DFT results

Q: What does PBEsol+DMFT give for Mn₂Co₃Ga (space group No. 65)?
A: The largest lasting moment of a d shell in the paramagnet is 3.190 μB and the largest instantaneous moment of a d shell is 3.426 μB.

Task: estimate the PBEsol+DMFT result for Ni₈As₂P (space group No. 12) (ε_biax = -0.8% in the (001) plane).
Answer: largest lasting moment of a d shell in the paramagnet 0.060 μB, largest instantaneous moment of a d shell 0.989 μB and mass enhancement of the quasiparticles 1.377

Q: What does HSE give for InAt (space group No. 225)?
A: The lattice constant a is 7.118 Å, the density is 5.981 g/cm³ and the mean distance to the nearest neighbour is 3.559 Å.

Q: What does Stillinger-Weber (force field) give for Cd4Hg2S5Se (space group P3m1)?
A: The bulk modulus is 61 GPa.

Q: What does MEAM (force field) give for Mn₃Co₅ (space group No. 25) (ε_biax = +1.5% in the (001) plane)?
A: The volume is 11.5 Å³/atom.

Task: estimate the HSE result for LuAlH6 (space group R-3m) (at 4 GPa).
Answer: lattice constant a 6.051 Å, lattice constant c 5.834 Å, density 5.601 g/cm³, mean distance to the nearest neighbour 1.754 Å, shortest distance from Lu to its first shell of neighbours 2.199 Å and longest distance from Lu to its first shell of neighbours 2.246 Å

Q: What does PET-OMat-S (machine-learned potential) give for Hf₃TiCu₂ (space group No. 38)?
A: The formation energy is -0.14 eV/atom.

Task: estimate the r²SCAN+D3(BJ) result for Sc3TeS2 (space group P-3m1) (at 3 GPa).
Answer: lattice constant a 3.706 Å, lattice constant c 21.48 Å, density 4.246 g/cm³, mean distance to the nearest neighbour 2.645 Å, shortest distance from Te to its first shell of neighbours 2.846 Å and longest distance from Te to its first shell of neighbours 2.906 Å

Task: estimate the HSEsol result for TlAlPo₂ (space group No. 140) ((001)-plane biaxial strain: +4.5%, cell clamped out of plane).
Answer: theoretical smallest direct gap 0.602 eV and median energy of the optical transitions 3.412 eV

Q: What does HSE give for InB5N4P2 (space group P-6m2)?
A: The density of states within about 0.4 eV of the Fermi level is 0.068 states/eV per atom.

Q: What does HSE give for BaAl₂Zr₂O₈ (space group No. 147) (remark: doubtful: it includes the strain energy of another functional's geometry)?
A: The formation energy is -3.27 eV/atom.

Task: estimate the r²SCAN result for CrRhPd6 (space group P4/mmm) (-3% biaxial strain in the (110) plane, other dimensions held) (remark: doubtful).
Answer: density of states within about 0.4 eV of the Fermi level 1.265 states/eV per atom, largest spin moment on one atom 3.272 μB, energy relative to the unstrained cell 35.28 meV/atom and mean in-plane stress, positive in tension -13.95 GPa

Q: What does HSE give for BaNiO₂ (space group No. 63) (ε_biax = +1.6% in the (100) plane) (remark: doubtful: two programs disagree under PBEsol)?
A: The energy relative to the unstrained cell is 4.095 meV/atom.

Task: estimate the GGA-PBEsol result for AgNaIn₂Te₄ (space group No. 42).
Answer: lattice constant a 9.024 Å, lattice constant b 9.026 Å, lattice constant c 13.70 Å, density 5.184 g/cm³ and mean distance to the nearest neighbour 2.797 Å

Q: What does r²SCAN give for Rh₃Zn (space group No. 44) (ε_biax = -0.75% in the (100) plane)?
A: The density of states within about 0.2 eV of the Fermi level is 0.657 states/eV per atom, the mean Fermi velocity is 4.437 10⁵ m/s, the energy relative to the unstrained cell is 2.317 meV/atom and the mean in-plane stress, positive in tension is -3.419 GPa.

Task: estimate the r²SCAN result for Ti₃MoPb₂ (space group No. 65).
Answer: elastic Debye temperature 284.3 K

Q: What does r²SCAN give for Li₆MoO₆ (space group No. 148)?
A: The bulk modulus is 75 GPa.

Q: What does HSE give for C₁₂H₄Br₄Se₂S₄ (space group No. 2) (at the lattice parameters of C₁₂H₄I₄Se₂S₄)?
A: The theoretical smallest direct gap is 0.265 eV.

Task: estimate the HSE06+D3 result for C18H4F4N4S4 (space group P-1) (at 1.5 GPa) (remark: doubtful).
Answer: mean electron effective mass 1.80 m_e

Q: What does RS-DDH give for Ca2OPo (space group P4/nmm)?
A: The theoretical band gap is 2.70 eV.

Q: What does HSE give for Li2PbPH (space group Cmcm)?
A: The theoretical band gap is 0.00 eV.

Task: estimate the HSE result for RbYIn₂Br₆ (space group No. 146) (ε_biax = +1.6% in the (101̄0) plane).
Answer: theoretical smallest direct gap 4.209 eV

Task: estimate the GGA-PBEsol result for YPd2Al3 (space group P6/mmm).
Answer: density of states within about 0.2 eV of the Fermi level 0.422 states/eV per atom, shear modulus (Hill average) 70.14 GPa, Young's modulus (Hill average) 177.0 GPa, elastic constant C11 201.4 GPa, elastic constant C12 70.50 GPa and elastic constant C13 80.58 GPa

Q: What does GGA-PBEsol give for NbMo₇ (space group No. 123) (at a pressure of 5 GPa)?
A: The volume is 15.3 Å³/atom.